Simulation summary

VW3 (space group Cmmm) was studied in PBE, where its atomic volume equals 15.4 Å³/atom.

Within PET-MAD-S 1.6 (machine-learned potential), Mg2TlZn (space group F-43m) is found to have a lowest q = 0 optical phonon frequency ν_opt (minus sign if imaginary) of 70.79 cm-1.

Within PBE+D3(BJ), ordered InTe0.5Se0.25S0.25 (space group P3m1) (+4.5% biaxial strain in the (0001) plane) is found to have an atomic volume of 33.2 Å³/atom.

NdNi8SiP4 (space group Pmmn) was studied in PBE (remark: 4f levels left out), where its theoretical lowest unoccupied minus highest occupied band energy on the Brillouin-zone sampling grid (can exceed the band gap, 0 if smaller than 0.1 eV) equals 0.00 eV.